First-principles data

| compound | system | functional | remark | adsorption energy E_ads (negative = exothermic) [eV] |
|---|---|---|---|---|
| TiCl4 adsorbed on amorphous HfO2 with 6.7 F per nm² | not dissociated, surface concentration 0.84E14 cm-2 | RPA@PBEsol//r2SCAN+rVV10 | not checked against measurements; one small patch, and a learned potential made the glass; the surface is metastable, as it has a lower form; a bond of the surface opens | -1.03 |
| NH adsorbed on α-quartz SiO2(0001) with 9.7 geminal silanols per nm² | coverage 0.70 per nm², intact | rev-vdW-DF2//r2SCAN+rVV10 | the same calculation in r2SCAN+rVV10 missed its lab check; at best metastable, as a reacted form is lower in r2SCAN+rVV10 | -0.69 |